Calculated properties

- MnPdAu4 (space group C2/m): r2SCAN (remark: elastically unstable) C$_{46}$ -0.6 GPa
- tetragonal Sr$_{4}$CaSi$_{3}$ (space group I4/mcm, No. 140): r2SCAN N(E$_{F}$) 0.15 per eV per atom
- SrLaPdGe2 (space group C2/m): r2SCAN ω$_{p}$ 2.42 eV, rms Fermi velocity ⟨v_F²⟩^(1/2) 3.18 ×10⁵ m/s, bulk resistivity × electron mean free path 29.5 ×10⁻¹⁶ Ω m², lowest Drude plasma frequency 1.79 eV, largest principal plasma frequency 3.02 eV, product of resistivity and electron mean free path along the most favourable axis 21.8 ×10⁻¹⁶ Ω m²
- Ca5Zn2Bi5 (space group C2/m): r2SCAN+rVV10 average volume per atom 29 A^3/atom
- monoclinic Ag$_{8}$Au$_{2}$Sn (space group C2/m, No. 12): r2SCAN silver 4d density of states at the Fermi energy per eV per silver atom 0.045, gold 5d density of states at the Fermi energy per eV per gold atom 0.065, tin 5s density of states at the Fermi energy per eV per tin atom 0.084, tin 5p density of states at the Fermi energy per eV per tin atom 0.60
- monoclinic La$_{6}$Bi$_{3}$Te$_{2}$Se (space group C2/m, No. 12): r2SCAN+rVV10 product of resistivity and electron mean free path along the least favourable axis 30.7 ×10⁻¹⁶ Ω m²
- silver copper iridium chloride AgCu₂IrCl₈ (space group P1̄): r2SCAN+U maximum spin moment within an atomic sphere 0.22 μB
- hexagonal Ce$_{2}$Fe$_{12}$P$_{7}$ (space group P$\bar{6}$, No. 174): r2SCAN phosphorus 3p occupation number per atom 3.7, normalized first moment of the occupied P 3p projected density of states about E$_{F}$ -4.96 eV
- monoclinic MnNb$_{3}$O$_{6}$ (space group C2/m, No. 12): r2SCAN+U principal component of the electric field gradient at the manganese site 6.16 ×10²¹ V/m², η of the EFG at Mn 0.06, size of the Mn NMR quadrupolar coupling C$_{Q}$ 49.2 MHz, highest nuclear quadrupole resonance frequency of manganese 14.7 MHz
- trigonal Rb$_{3}$I$_{2}$Br (space group P$\bar{3}$m1, No. 164): r2SCAN+rVV10 VB1–VB2 splitting 0.00 eV
- TaPtAl (space group I4mm): r2SCAN average Bader volume per Ta atom 17.2 Å^3, average Bader volume per Pt atom 21.7 Å^3, average Bader volume per Al atom 7.6 Å^3
- tetragonal NaHgPS$_{4}$ (space group I$\bar{4}$, No. 82): r2SCAN+rVV10 effective mass of holes in the a–b plane 1.9 m_e, hole effective mass along c 4.8 m_e
- monoclinic Rb$_{3}$Tb$_{2}$DyO$_{6}$ (space group C2/m, No. 12): r2SCAN shifted to the HSE06 gap zero-frequency electronic refractive index 1.83, high-frequency dielectric constant 3.36, 589 nm refractive index 1.86, Δn (long-wavelength limit) 0.065, Δn at 589 nm 0.070, Abbe coefficient 41
- Pr5Ga3 (space group P4/ncc): r2SCAN smallest gallium–gallium separation d$_{min}$ 2.65 Å, minimum praseodymium–gallium bond distance d$_{min}$ 3.11 Å
- tetragonal Ba$_{8}$Bi$_{4}$OF$_{2}$ (space group I4/mmm, No. 139): r2SCAN+rVV10 mean Bader charge on barium atoms 1.34 e, mean Bader charge on bismuth atoms -1.86 e, mean Bader charge on oxygen atoms -1.48 e, mean Bader charge on fluorine atoms -0.89 e
- Bi2SF4 (space group P42/mnm): r2SCAN effective mass of holes in the a–b plane 0.35 m_e, hole effective mass along c 0.86 m_e
- hexagonal HfZn$_{2}$ (space group P$\bar{6}$2m, No. 189): r2SCAN principal component of the electric field gradient at the hafnium site -25.6 ×10²¹ V/m², η of the EFG at Hf 0.38, size of the Hf NMR quadrupolar coupling C$_{Q}$ 2084 MHz, highest nuclear quadrupole resonance frequency of hafnium 440 MHz
- cubic TaMnCoGa (space group F$\bar{4}$3m, No. 216): HSE06 theoretical VBM–CBM gap 1.1 eV
- monoclinic Zr$_{2}$Ti$_{4}$Zn$_{3}$N$_{3}$ (space group C2/c, No. 15): r2SCAN saturation magnetization 0.058 T, spin polarization at E$_{F}$ 16 %
- triclinic Na$_{2}$Sn$_{3}$F$_{8}$ (space group P1, No. 1): r2SCAN average volume per atom 17 A^3/atom
- ScCrCo2Sb2 (space group Pmn21): r2SCAN saturation magnetization 0.15 T, spin polarization at E$_{F}$ 58 %
- Zr2B (space group Cmcm): r2SCAN smallest boron–boron separation d$_{min}$ 1.84 Å, minimum zirconium–boron bond distance d$_{min}$ 2.51 Å
- orthorhombic Sr$_{4}$Zn$_{3}$In (space group Pmm2, No. 25): r2SCAN reflection dip wavelength λ$_{dip}$ 570 nm, dip reflectivity R$_{dip}$ 46 %
- hexagonal AuSc$_{3}$N$_{2}$ (space group P6$_{3}$/mmc, No. 194): r2SCAN ε$_{2}$^inter(0.5 eV) 36, ε$_{2}$^inter(0.75 eV) 28, ε$_{2}$^inter(1 eV) 25, ε$_{2}$^inter(1.25 eV) 20, ε$_{2}$^inter(1.5 eV) 16, ε$_{2}$^inter(2 eV) 9.5